Computed values

1. Sr5CoP4 (C2/m): r²SCAN calculated density 3.50 g cm⁻³, energy relative to competing phases 74 meV/atom, atomization energy per atom 3.81 eV/atom
2. HfTi2S6 (P-31m): r2SCAN+rVV10 proportion of the positive part of the thermal expansion coefficient α at 300 K cancelled by phonons with Grüneisen parameter γ < 0, from the r2SCAN functional 0.00 %, minimum principal CTE α_min at 300 K (r2SCAN) 13.5 10⁻⁶/K, highest linear thermal expansivity over all directions at 300 K from r2SCAN 23.9 10⁻⁶/K